Computed values

Formula; Space group; Theory; Result
orthorhombic AlRu₃Co₂Zr₄Sc₈; No. 71; r²SCAN; formation energy -0.3 eV/atom
(110)-oriented orthorhombic Pd₂YSi surface; No. 62; r²SCAN; surface energy 1.4 J/m2
cubic Zn₂Ag₃KCl₈; No. 215; r²SCAN; formation energy -1.2 eV/atom
cubic silicon carbide; No. 205; mBJ; calculated excess of the least direct gap over the band gap in mBJ 0.00 eV